Computed values

1. Si–Si oxidation reaction between the HO2⁻ anion and the Si(OH)3–SiH3 molecular cluster model of silicon in water, 1 mol L⁻¹ etchant, stepwise oxidation mechanism, no extra explicit waters: ωB97M-V/SMD//B3LYP-D4 (remark: this method missed its lab check; with so few waters the separated reactants lie too high, so the etchant seems too reactive) electronic energy of the reactant complex relative to the separated reactants -76.9 kJ/mol, electronic energy of the first transition state relative to the separated reactants (Si-O forms and H transfer) -52.4 kJ/mol, electronic energy of the intermediate relative to the separated reactants (adduct) -84.9 kJ/mol, electronic energy of the second transition state relative to the separated reactants (Si-O forms, Si-Si breaks, O-O breaks and H transfer) -55.2 kJ/mol, electronic energy of the product complex relative to the separated reactants -624.0 kJ/mol
2. aqueous oxidation of the Si-H bond of Si(NH2)3-H (a cluster model of hydrogen-rich nitride or polysilazane) by HO2⁻, 3 more waters included explicitly, 1 mol dm⁻³ etchant, oxidation proceeds stepwise: ωB97M-V/SMD//B3LYP-D4 (remark: this method missed its lab check) electronic energy of the reactant complex relative to the separated reactants -41.4 kJ/mol, electronic energy of the first transition state relative to the separated reactants (Si-O forms) -23.8 kJ/mol, electronic energy of the intermediate relative to the separated reactants (adduct) -43.5 kJ/mol, electronic energy of the product complex relative to the separated reactants -501.6 kJ/mol
3. Si–Si scission by H2O(l) at SiH2-Si in a Si(100) cluster model (edge site, H-terminated Si10 cage), direct mechanism in pure water, no adduct, 3 extra explicit H2O: ωB97M-V/SMD//B3LYP-D4 (remark: this method missed its lab check) electronic energy of the reactant complex relative to the separated reactants -22.9 kJ/mol, electronic energy of the intermediate relative to the separated reactants (with the bond broken and a new group on the center) 60.0 kJ/mol, electronic energy of the second transition state relative to the separated reactants (2 H transfers) 79.3 kJ/mol, electronic energy of the product complex relative to the separated reactants -65.1 kJ/mol
4. Si-Si bond oxidation by peracetic acid in water (Si cluster model SiH(SiH3)F-SiH3), 3 more waters included explicitly, 1 mol dm⁻³ etchant, oxidation proceeds stepwise: ωB97M-V/SMD//B3LYP-D4 (remark: this method missed its lab check) electronic energy of the reactant complex relative to the separated reactants -32.2 kJ/mol, electronic energy of the first transition state relative to the separated reactants (Si-O forms and 2 H transfers) -11.4 kJ/mol, electronic energy of the intermediate relative to the separated reactants (adduct) -17.6 kJ/mol, electronic energy of the second transition state relative to the separated reactants (Si-O forms, Si-Si breaks, O-O breaks and 2 H transfers) 21.7 kJ/mol, electronic energy of the product complex relative to the separated reactants -573.6 kJ/mol